First-principles data

Within r2SCAN ΔSCF on r2SCAN+rVV10 geometries, an F atom (in F5W; bonded to W, and to Ga of the surface; F-W 2.06 Å, F-surface Ga 1.90 Å) of reacted WF6 (split into F5W (on Ga and O) and F (on Ga)) on bare β-Ga2O3(010) (coverage 0.73 per nm²) (remark: not checked against measurements; the surface is metastable, as it has a lower form; other products may be lower) is found to have a F 1s XPS chemical shift referenced to the F atom bonded to W in the free WF<sub>6</sub> molecule of -2.05 eV, an initial-state contribution to the fluorine 1s chemical shift from fluorine bonded to tungsten in WF<sub>6</sub> vapour of -0.89 eV and a core-hole screening part of the F 1s CLS relative to F bonded to W in an isolated WF<sub>6</sub> molecule of -1.16 eV.
N_O with an additional F near the a-SiO<sub>2</sub>/a-InGaZnO<sub>4</sub> interface, model 2 (3.5 Å into the amorphous InGaZnO4 from interface 1) was studied in HISS (remark: one site in one model; one charge is only metastable; the glass itself may hold the carrier; includes a wider rearrangement of the stack; an unsure charge correction; the same calculation in HSE06 missed its lab check), where its +4/+3 CTL referenced to the VBM of amorphous InGaZnO<sub>4</sub> equals 3.71 eV.
the aqueous cleavage of the Y-O bond of Y(OH)2(H2O)-OY(OH)2(H2O) (a cluster model of Y2O3) by F⁻ (3 further explicit waters, etchant at 1 mol/L, a path on which the metal first binds the new group) was studied in PBE0-D3(BJ)/SMD//B3LYP-D4 (remark: this method missed its lab check; rough, as its top isn't a saddle; the metal has fewer neighbors than in many solids, so may react far more easily than its film; the metal may hold too few waters; ωB97M-V's barriers on metals are below measured ones; forms with a further bridge, which can be much lower, were left out), where its activation free energy at 25 °C (largest rise from the reactants or any earlier minimum) equals 28.9 kJ/mol and its log10 of the Eyring rate constant per bond (s⁻¹) at 25 °C and 1 M etchant equals 7.7.
Within HSE06, boron interstitial near the heterointerface of an amorphous Al<sub>2</sub>O<sub>3</sub> film on amorphous InGaZn<sub>4</sub>O<sub>7</sub> (1.2 Å into the amorphous InGaZn4O7 from interface 1, bonded to 3 O at charge +3, bonded to 3 O at charge +1, Fermi level at the VBM of amorphous InGaZn4O7, against α-rhombohedral B) (remark: one site in one model; includes a wider rearrangement of the stack; not converged with the cell's size; not checked against measurements) is found to have a ΔE<sub>f</sub>, charge state +1 of -2.53 eV.
the second intermediate in the aqueous cleavage of the Si-Ge bond of SiH2(GeH3)-GeH3 (a cluster model of SiGe) by F⁻ (2 further explicit waters, etchant at 1 mol/L, associative path; at this point: with the bond broken and a new group on the center) was studied in ωB97M-V/SMD//B3LYP-D4, where its charge of the central Si in Knizia's intrinsic atomic orbital scheme equals 0.93 e, its IAO charge on the leaving Ge equals -0.41 e and its Wiberg bond order of the new Si–F bond equals 0.54.
Within r2SCAN+rVV10, the band of the symmetric C-H stretch of CH3 bonded to N (mixed with the C-H stretch of CH3 bonded to N; the lower in wavenumber of 2 such; 4 modes per cell) at the reacting site after the step N-H* + Hf(NMe2)4 → N-Hf(NMe2)3* + HNMe2 on amorphous Si<sub>3</sub>N<sub>4</sub> with 4.3 NH<sub>2</sub>/nm² and 4.3 NH/nm² (1.2 nm² cell) (remark: not checked against measurements; one small patch, and a learned potential made the glass; the product may have lower forms) is found to have an IR band intensity per simulation cell (electric field along the surface normal) of 160 km/mol.
O<sub>3</sub> adsorbed on a bare NiO(100) slab (coverage 0.73 per nm², intact) was studied in r2SCAN+rVV10 (remark: the gap nearly closes, so it's sensitive to the cell and method; no Hubbard U), where its sum of the net atomic Bader charges over the adsorbate equals -0.76 e, its change in vacuum level on adsorption equals 0.78 eV and its adsorbate spin magnetic moment from Hirshfeld partitioning (absolute value) equals 0.87 μ_B.
Within r2SCAN, a Ga atom (bonded to 5 O; 3.98 Å from the defect) at an O vacancy (charge 0; the missing O was bonded to 1 In and 2 Ga; nearest metals Ga at 1.5 Å, Ga at 1.7 Å, In at 2.7 Å, Ga at 3.3 Å and Zn at 3.6 Å) in In-Ga-Zn oxide (amorphous, 3:2:1 metal atomic ratio) (remark: such values missed their lab check; a learned potential made the glass) is found to have a ⁷¹Ga NMR quadrupolar coupling parameter C_Q of 18.8 MHz and an electric-field-gradient (EFG) asymmetry η of 0.58.
Within HSE06, Mn on Ga's site next to P on N's site in wurtzite GaN (space group P63mc) (charge +1, spin 3/2, about Cs symmetry, nucleus: Ga with 4 N at 1.92 to 1.98 Å, 2.89 Å from the atom with the most spin, mean of 2 alike) (remark: the isotropic part lacks core polarization) is found to have an isotropic hyperfine parameter a(⁶⁹Ga) of 14.4 MHz and a dipolar hyperfine coupling T(⁶⁹Ga) (A∥ = A<sub>iso</sub> + 2T) of 1.08 MHz.
A Mg<sub>In</sub>-Al<sub>In</sub> pair in bixbyite In<sub>2</sub>O<sub>3</sub> (space group Ia-3, No. 206) (charge 0, spin 1/2, on the In site with 6 O at a mean 2.18 Å and the In site with 6 O at a mean 2.19 Å, about C1 symmetry, nucleus: In with 6 O at 2.10 to 2.28 Å, 4.67 Å from the atom with the most spin) was studied in DD-PBE0 on HSE06 geometries (remark: a lower, rearranged state exists; the isotropic part lacks core polarization), where its isotropic part of the ¹¹⁵In hyperfine interaction equals -51.9 MHz and its anisotropic ¹¹⁵In hyperfine interaction constant b (A∥ = a + 2b) equals 3.40 MHz.
A Cu<sub>Si</sub> center in zinc-blende SiGe (an ordered alloy, net spin 1 μB at charge -2 and 0 μB at charge -3) was studied in HISS (remark: such values missed their lab check), where its vertical optical transition energy for electron ionization at q = -3 equals 0.27 eV, its vertical emission energy for radiative capture of a hole by the defect in charge state -3 equals 1.09 eV and its optical ionization energy (vertical) for hole detrapping from charge -2 equals 1.34 eV.
perovskite BaTiO<sub>3</sub> with 1 Ba replaced by La and 1 Ti by Sc in a supercell of 8 formula units (one quasi-random cell, stress-free, space group R3m) was studied in r2SCAN+rVV10 (remark: not checked against measurements), where its fraction of O character at the top of the valence band equals 0.99, its fractional contribution of titanium to the conduction band edge equals 0.88 and its fractional contribution of oxygen to the conduction band edge equals 0.10.
Within HSE06, a Ni<sub>i</sub>-Se<sub>Si</sub> pair in Si (charge +1, spin 1/2, about Cs symmetry, nucleus: Si with 4 Si at 2.35 to 2.36 Å, 7.89 Å from the atom with the most spin, mean of 2 alike) (remark: probably depends on the cell's size; the isotropic part lacks core polarization) is found to have an isotropic ²⁹Si hyperfine parameter A<sub>iso</sub> of -11.2 MHz and an axial component b of the ²⁹Si hyperfine tensor (A∥ = a + 2b) of -0.84 MHz.
A H<sub>i</sub>-H<sub>i</sub> pair in ZrSiO<sub>4</sub> (space group I4<sub>1</sub>/amd, No. 141) (charge +1, spin 1/2, about C1 symmetry, nucleus: Zr with 8 O at 2.16 to 2.49 Å, with the most spin) was studied in r2SCAN on HSE06 geometries (remark: hardly checked against measurements for such a metal; this charge is never the stable one; the orbital term is left out, and may be large; the isotropic part lacks core polarization; in a test radical the isotropic part was over 25% off the all-electron value), where its ⁹¹Zr anisotropic hyperfine coupling constant b (A∥ = a + 2b) equals 21.4 MHz.
Within rev-vdW-DF2 on r2SCAN+rVV10 geometries, the reaction Si-O + HCl → Si-Cl + H-O of one molecule with one Si-O bond in borophosphosilicate glass with three B and two P to 14 Si (modelled as Si28B6P4O75) (lowest found in a search over such bonds) (remark: barely checked against measurements; the glass is a bond-switching model; probably about 0.2 eV too low, to judge by coupled cluster on molecules; a higher saddle may lie on the way) is found to have a TS energy (relative to the isolated molecule and bare glass) of 0.71 eV.
Within PBE0-D3(BJ)/SMD//B3LYP-D4, Si–Si bond cleavage in SiH<sub>2</sub>F-SiH<sub>3</sub> (a cluster model of silicon) via acid hydrolysis with aqueous H<sub>3</sub>O⁺ (3 further explicit waters, etchant at 1 mol/L, an alternative to the lowest path found, direct path with no adduct) (remark: this method missed its lab check; probably too high, as the hydronium must stay beside the bond) is found to have an activation free energy at 25 °C (largest rise from the reactants or any earlier minimum) of 152.5 kJ/mol.
Within r2SCAN on PBEsol geometries, a random distribution of Pt on the Mo sublattice of Mo (space group Im-3m, No. 229) (3.0 per 100 lattice sites) is found to have an approximate percentage of the projected density of states at E<sub>F</sub> on Mo atoms of 95 % and an approximate percentage of the projected density of states at E<sub>F</sub> on Pt atoms of 5 %.
Within r2SCAN+rVV10, the band of the antisymmetric N-C stretch of CH3 bonded to N (3 modes per cell) at the reacting site after the step Ge-O-H* + Hf(NMe2)4 → Ge-O-Hf(NMe2)3* + HNMe2 (earlier: GeCl4 binds at O-H and loses Cl as HCl, then H2O replaces the grafted group's Cl with OH, releasing HCl (three times)) on α-cristobalite SiO2(101) with 4.9 single silanols per nm² (1.6 nm² cell) (remark: such values missed their lab check in r2SCAN+rVV10; the product may have lower forms) is found to have an intensity-weighted ⟨ν̃_harm⟩ of 1162 cm⁻¹.
gaseous Mn(CF3)(CO)4 (name: tetracarbonyl(trifluoromethyl)manganese) was studied in r2SCAN-D4//ωB97X-D3(BJ) (remark: not checked against measurements; a ground state's spin is unsure), where its adiabatic ionization energy equals 8.88 eV.
Within r2SCAN, an O atom (bonded to 4 In; 3.00 Å from the defect) at an O vacancy holding one H (charge -1; as H on metal; the missing O was bonded to 3 In; nearest metals In at 1.9 Å, In at 2.0 Å, In at 3.4 Å, In at 3.5 Å and Zn at 3.5 Å) in amorphous In-Zn-O with In:Zn = 5:1 (remark: not checked against measurements; a learned potential made the glass; it may ionize in a larger cell; metals trap two of the electrons, and in HSE06 such forms are almost never as stable as charge +1; without the cell's charged background, about 0.2 eV higher per unit of positive charge; with the core hole its sign may differ) is found to have an O 1s binding energy shift in the initial-state approximation, relative to the O mean in the pristine film of 0.06 eV and a change in the atom's initial-state O 1s binding energy on introducing the defect of 0.08 eV.
Within RPBE//rev-vdW-DF2, the reaction Rh(acac)(CO)2* + H* → Rh(CO)2* + Hacac* on Rh(100) (Hacac: acetylacetone (enol), acac: acetylacetonate) (remark: this method puts whole depositions too far uphill) is found to have a reaction energy E<sub>rxn</sub>, non-interacting separate adsorbates of -0.11 eV.
the gas-phase dissociative electron attachment e⁻ + Mg(OH)(acac) → Mg(acac) + OH⁻ (acac: acetylacetonato) was studied in r2SCAN-D4//ωB97X-D3(BJ) (remark: not checked against measurements), where its reaction threshold energy from thermochemistry at 0 K equals 3.10 eV.
A Lu<sub>Hf</sub>-Lu<sub>Hf</sub> pair in monoclinic HfO<sub>2</sub> (charge -1, spin 1/2, about C1 symmetry, nucleus: Hf with 7 O at 2.05 to 2.21 Å, 2.1 Å from the atom with the most spin) was studied in PBEsol on HSE06 geometries (remark: this charge is never the stable one), where its net unpaired spin inside the atomic Voronoi polyhedron equals -0.011 electrons.
Al–Si co-doped polar o-phase HfO<sub>2</sub> (Pca2_1) with Al on 12.5% and Si on 6.25% of cation sites, compensated by vacancies on 3.12% of O sites (stress-free, one quasi-random Hf26Al4Si2O62 cell, uniform polarization reversal with the polar and spacer layers swapping roles) was studied in r2SCAN+rVV10 (remark: includes an atom's hop to another site), where its transition-state volume per cation equals 34.30 Å3 and its calculated VBM–CBM gap (at the transition state) equals 3.73 eV.